DFT results

- V<sub>2</sub>Sn<sub>2</sub>S<sub>3</sub>Se<sub>5</sub> in P3m1, spins alternating (10-10) planes: rev-vdW-DF2 net magnetization 0.00 Bohr magnetons per atom
- BP in P63/mmc, -0.75% biaxial strain in the (0001) plane: HLE17 (remark: doubtful) electron effective mass 0.32 m_0; vs expt.: unstrained BP (zincblende, F-43m): electron mass = 0.67 m_e (300 K)
- CaAuAs in P-6m2: r2SCAN+D3(BJ) D(E) averaged from about 0.2 eV below to about 0.2 eV above E<sub>F</sub> 0.235 states/eV per atom, average band velocity magnitude at E<sub>F</sub> 4.477 10⁵ m/s
- Mg<sub>2</sub>TiPb in P4/mmm: PBEsol+SOC D(E) averaged from about 0.2 eV below to about 0.2 eV above E<sub>F</sub> 0.662 states/eV per atom, average band velocity magnitude at E<sub>F</sub> 3.564 10⁵ m/s
- Nb2Fe7 in Fmmm: PET-OMat-S (machine-learned potential) ΔE<sub>f</sub> -0.07 eV atom⁻¹
- Ba2CuPd3Zn4 in C222: HSE12s D(E) averaged from about 0.2 eV below to about 0.2 eV above E<sub>F</sub> 0.389 states/eV per atom
- Ba<sub>3</sub>GeAlSn<sub>2</sub> in Imm2: r2SCAN Debye temperature from elastic constants 209.0 K
- Zr<sub>4</sub>Cu<sub>3</sub> in I4/mmm: PET-OMAD-S (machine-learned potential) ΔE<sub>f</sub> -0.14 eV atom⁻¹
- BaSr<sub>3</sub>O<sub>3</sub> in Ima2: GW (G0W0@PBEsol) calculated energy band gap 0.67 eV
- O in Cmme: HSE06+D3 total-energy difference E − E_C2/m 409.6 meV per atom
- IrCo<sub>2</sub>Pt<sub>2</sub> in P4/n: r2SCAN density ρ 17.17 g/cm^3, average nearest-neighbor distance ⟨d<sub>NN</sub>⟩ 2.568 Å, a 6.044 Å, c 7.415 Å, avg. NN distance at the Pt site (12 neighbors) 2.730 Å
- Hg<sub>2</sub>InGa<sub>4</sub> in C2/m: PET-MAD-S 1.6 (machine-learned potential) Hill shear modulus 6.92 GPa, E<sub>VRH</sub> 19.80 GPa, Voigt-Reuss-Hill Poisson ratio ν<sub>VRH</sub> 0.430, isotropic aggregate V<sub>P</sub> 2.525 km/s, transverse wave speed c<sub>T</sub> in a polycrystalline solid 0.885 km/s, Debye temperature from elastic constants 108.0 K
- Ga<sub>4</sub>As<sub>3</sub>F<sub>3</sub> in Cm: LDA (remark: doubtful: it includes the strain energy of another functional's geometry) ΔE<sub>f</sub> -1.22 eV atom⁻¹
- TiNb3Ga4 in Pmm2: r2SCAN volume per atom 16.4 Å3/atom
- Sn2Cd3Se3Te2 in R3m: PBEsol m<sub>h</sub>* (harmonic average over directions) 0.461 m_0
- AlZrSc<sub>5</sub>Sn in Amm2: HSE06 volume per atom 22.3 Å3/atom
- Na<sub>5</sub>InF<sub>8</sub> in C2/m: HSE06 density ρ 3.001 g/cm^3, average nearest-neighbor distance ⟨d<sub>NN</sub>⟩ 2.139 Å, a 11.45 Å, b-axis lattice constant 6.611 Å, c 6.762 Å, β angle of the conventional unit cell 124.3 °
- PtCo<sub>3</sub>Ni in R3m: HSEsol (remark: doubtful: the cell isn't fully relaxed) D(E) averaged from about 0.2 eV below to about 0.2 eV above E<sub>F</sub> 0.362 states/eV per atom, spin polarization ratio near the Fermi energy -34.98 %, largest local magnetic moment (spin contribution) 2.247 μ_B
- YNi<sub>2</sub>Pb in P6<sub>3</sub>/mmc: LDA D(E) averaged from about 0.2 eV below to about 0.2 eV above E<sub>F</sub> 0.635 states/eV per atom
- Cu<sub>2</sub>GaAlSe<sub>4</sub> in Aem2: r2SCAN volume per atom 21.8 Å3/atom
- Pb3GeS2Se2 in Cmmm: r2SCAN strong-absorption onset (α = 10 μm⁻¹) 1.488 eV, reflectance at 589 nm 51.05 %, optical constant n at 589 nm 5.398, k (589 nm) 1.783, optical constant n at 193 nm 0.802, k (193 nm) 1.614
- CrPt2In in P4/mmm, +1.2% biaxial strain in the (001) plane: PBEsol volume per atom 16.0 Å3/atom
- C<sub>2</sub>H<sub>2</sub>N<sub>2</sub>O in Pnma: r2SCAN+D3(BJ) volume per atom 10.8 Å3/atom
- Ga<sub>7</sub>AlTe<sub>2</sub>Se<sub>6</sub> in P3m1: PET-MAD-S 1.6+D3(BJ) (machine-learned potential) (remark: without LO-TO splitting) top zone-centre optical mode 399 cm^-1